Calculated properties

Q: What does HSE06 with spin–orbit coupling give for electrons in K3LiP2O7 [C2221]?
A: The highest power factor normalised by the relaxation time at 300 K is 3.0 ×10¹⁰ W/(m K² s), the highest power factor normalised by the relaxation time at 600 K is 8.6 ×10¹⁰ W/(m K² s) and the highest power factor normalised by the relaxation time at 900 K is 15 ×10¹⁰ W/(m K² s).